First-principles data

Q: What does r²SCANh give for Tl6TeO12 [R-3]?
A: The theoretical Eg is 0.75 eV.